Computed values

Formula, Space group, Functional, Total magnetic moment per atom [μB/atom]
Fe3Co3Zn2C2, P4mm, WC, 0.51